Simulation summary

Q: What does transition-state theory on rev-vdW-DF2//r2SCAN+rVV10 give for the etch step (*O)2SiF2 + HCl(g) → (*O)SiClF2 + *OH (HCl breaking the Si-O back bond; once the site has reacted with 2 HF) on α-quartz SiO₂(0001), fully dehydroxylated, Si–O–Si bridged (lateral cell size: 1.44 nm²) (remark: r2SCAN+rVV10 missed its lab check on barriers)?
A: The log₁₀ of the barrier-crossing rate (s⁻¹ per free site) from the gas phase at 25 °C and 1 Torr is -12.9, the log₁₀ of the barrier-crossing rate (s⁻¹ per free site) from the gas phase at 250 °C and 1 Torr is -6.5, the log₁₀ of the barrier-crossing rate (s⁻¹ per free site) from the gas phase at 600 °C and 1 Torr is -2.9, the log10 k (k in s⁻¹, reaction from the adsorbed state, 25 °C) is -6.9 and the log10 k (k in s⁻¹, reaction from the adsorbed state, 250 °C) is 0.8.

Q: What does transition-state theory on ωB97M-V//r2SCAN+rVV10 with a CCSD(T) cluster correction give for the reaction Si3H8(g) + H* → Si2H5* + SiH4(g) (exchange with a surface group; the molecule's Si atom gives one of its own H atoms to the leaving group, and takes the surface's) at a surface Ge atom on Ge(001)-(2×1):H (2.56 nm² simulation cell) (remark: not checked against measurements)?
A: The log10 r (r in s⁻¹ per free site), from the gas phase at 1 Torr and 300 °C is -11.3, the log10 r (r in s⁻¹ per free site), from the gas phase at 1 Torr and 400 °C is -9.4, the log10 r (r in s⁻¹ per free site), from the gas phase at 1 Torr and 500 °C is -7.9, the log10 of the surface reaction rate constant in s⁻¹, starting from the adsorbed state, at 300 °C is -4.3, the log10 of the surface reaction rate constant in s⁻¹, starting from the adsorbed state, at 400 °C is -1.7 and the log10 of the surface reaction rate constant in s⁻¹, starting from the adsorbed state, at 500 °C is 0.2.